DFT results

Within harmonic transition-state theory on r²SCAN+rVV10//rev-vdW-DF2, MoO₂Cl₂* → MoO₂Cl* + Cl* on Mo(110) precovered with 7.1 NH/nm² (1.12 nm² cell) (remark: the same calculation in rev-vdW-DF2 missed its lab check on clean surfaces' barriers; the layer has a lower arrangement that the search missed; the layer rearranges into a higher form than its reference, and a lower one may exist; the search may have missed a lower arrangement of the layer; may be too fast, as any rise to the separated fragments isn't counted) is found to have a log₁₀ of the reaction probability per gas-surface collision at 300 °C, without blocking by the layer of 0.0.
Within harmonic transition-state theory on optB88-vdW//rev-vdW-DF2, the reaction Ru(cymene)(chd)* → Ru(cyclo[CH2CHCHCHCHCH])(cymene)* + H* on Ru(0001) precovered with 0.6 cymene per nm² (1.59 nm² cell, chd: 1,3-cyclohexadiene, cymene: p-cymene) (remark: the same calculation in rev-vdW-DF2 missed its lab check on clean surfaces' barriers; any barrier to entering the layer is left out; may be too fast, as any rise to the separated fragments isn't counted) is found to have a log₁₀ of the reaction probability per gas-surface collision at 300 °C, without blocking by the layer of 0.0.